First-principles data

| Formula | Symmetry | System | Theory | Root-mean-square displacement of Sb along one axis at 298 K by PBEsol [Å] |
|---|---|---|---|---|
| half-Heusler TiIrSb | F-43m | element: Sb | PBEsol, harmonic | 0.064 |